Calculated properties

According to r2SCAN, TiPd4Au2 in C2/m has a hyperbolic bandwidth of 0.00 eV and a ⟨ε_2^inter⟩ (800–2500 nm) of 43.
According to r2SCAN, HfZr2N in Immm has a hyperbolic bandwidth of 0.16 eV and a ⟨ε_2^inter⟩ (800–2500 nm) of 27.
According to r2SCAN, monoclinic Ag₃Ni₂La₂ in No. 12 has a hyperbolic bandwidth of 0.00 eV and a ⟨ε_2^inter⟩ (800–2500 nm) of 34.
According to r2SCAN, Sc2Zr in Cmcm has a hyperbolic bandwidth of 0.00 eV and a ⟨ε_2^inter⟩ (800–2500 nm) of 27.
At the r2SCAN level, orthorhombic Sn₃Pd₅Sr in No. 63 shows a hyperbolic bandwidth of 0.00 eV and a ⟨ε_2^inter⟩ (800–2500 nm) of 42.
At the r2SCAN level, Ca3LaIr in C2/m shows a hyperbolic bandwidth of 0.00 eV and a ⟨ε_2^inter⟩ (800–2500 nm) of 30.
At the r2SCAN level, tetragonal CoMg₃La₄ in No. 123 shows a hyperbolic bandwidth of 0.00 eV and a ⟨ε_2^inter⟩ (800–2500 nm) of 36.
According to r2SCAN, tetragonal Mg₄Sr₂Ge₃Si in No. 115 has a hyperbolic bandwidth of 1.22 eV and a ⟨ε_2^inter⟩ (800–2500 nm) of 8.1.
According to r2SCAN, orthorhombic Pt₂Ru₂La₅ in No. 64 has a hyperbolic bandwidth of 0.00 eV and a ⟨ε_2^inter⟩ (800–2500 nm) of 47.
According to r2SCAN, orthorhombic IrCo₃ in No. 47 has a hyperbolic bandwidth of 0.00 eV and a ⟨ε_2^inter⟩ (800–2500 nm) of 46.
At the r2SCAN level, Y6Cu2Au in Immm shows a hyperbolic bandwidth of 0.00 eV and a ⟨ε_2^inter⟩ (800–2500 nm) of 39.
At the r2SCAN level, LaIr2Si2N in I4/mmm shows a hyperbolic bandwidth of 0.05 eV and a ⟨ε_2^inter⟩ (800–2500 nm) of 3.1.
At the r2SCAN level, Nb4AuC2As in P-6m2 shows a hyperbolic bandwidth of 0.00 eV and a ⟨ε_2^inter⟩ (800–2500 nm) of 47.
At the r2SCAN level, monoclinic Ni₅Sr₂B₄ in No. 12 shows a hyperbolic bandwidth of 0.00 eV and a ⟨ε_2^inter⟩ (800–2500 nm) of 28.
At the r2SCAN level, orthorhombic Ag₄SrGe₂ in No. 65 shows a hyperbolic bandwidth of 0.00 eV and a ⟨ε_2^inter⟩ (800–2500 nm) of 23.
At the r2SCAN level, CaMg9Ag3 in C2/m shows a hyperbolic bandwidth of 0.00 eV and a ⟨ε_2^inter⟩ (800–2500 nm) of 47.
At the r2SCAN level, tetragonal SnZn₂Pd₄Ti in No. 123 shows a hyperbolic bandwidth of 0.00 eV and a ⟨ε_2^inter⟩ (800–2500 nm) of 25.
According to r2SCAN, hexagonal Rh₃Ca₂Si in No. 194 has a hyperbolic bandwidth of 0.00 eV and a ⟨ε_2^inter⟩ (800–2500 nm) of 43.
At the r2SCAN level, hexagonal IrZr₆Ge₂ in No. 189 shows a hyperbolic bandwidth of 0.00 eV and a ⟨ε_2^inter⟩ (800–2500 nm) of 40.
At the r2SCAN level, Ca3Rh2Ag in P4/mmm shows a hyperbolic bandwidth of 0.00 eV and a ⟨ε_2^inter⟩ (800–2500 nm) of 39.
According to r2SCAN, tetragonal AlAu₄Ti₃ in No. 139 has a hyperbolic bandwidth of 0.00 eV and a ⟨ε_2^inter⟩ (800–2500 nm) of 32.
At the r2SCAN level, tetragonal PtIr₄Sc₅ in No. 123 shows a hyperbolic bandwidth of 0.00 eV and a ⟨ε_2^inter⟩ (800–2500 nm) of 47.
According to r2SCAN, orthorhombic BiRhMg₃ in No. 51 has a hyperbolic bandwidth of 0.00 eV and a ⟨ε_2^inter⟩ (800–2500 nm) of 22.
According to r2SCAN, orthorhombic Ga₂In₃Zn₉ in No. 71 has a hyperbolic bandwidth of 0.00 eV and a ⟨ε_2^inter⟩ (800–2500 nm) of 81.
According to r2SCAN, Mg2NiZn3 in R-3m has a hyperbolic bandwidth of 0.00 eV and a ⟨ε_2^inter⟩ (800–2500 nm) of 37.
According to r2SCAN, SrCo3Ge2 in P63/mmc has a hyperbolic bandwidth of 0.06 eV and a ⟨ε_2^inter⟩ (800–2500 nm) of 34.
According to r2SCAN, orthorhombic Au₅Ba₆As in No. 71 has a hyperbolic bandwidth of 0.00 eV and a ⟨ε_2^inter⟩ (800–2500 nm) of 18.
According to r2SCAN, Ca2Y2Pd3 in R-3m has a hyperbolic bandwidth of 0.00 eV and a ⟨ε_2^inter⟩ (800–2500 nm) of 37.
According to r2SCAN, tetragonal Ga₃Zn₄RhSr₂ in No. 115 has a hyperbolic bandwidth of 0.00 eV and a ⟨ε_2^inter⟩ (800–2500 nm) of 40.
At the r2SCAN level, orthorhombic Zn₁₀MgCa in No. 47 shows a hyperbolic bandwidth of 0.00 eV and a ⟨ε_2^inter⟩ (800–2500 nm) of 48.
According to r2SCAN, orthorhombic AlCuPd₂Mg₂Y₃ in No. 38 has a hyperbolic bandwidth of 0.00 eV and a ⟨ε_2^inter⟩ (800–2500 nm) of 41.
According to r2SCAN, TiTaNb2 in P4/mmm has a hyperbolic bandwidth of 0.00 eV and a ⟨ε_2^inter⟩ (800–2500 nm) of 32.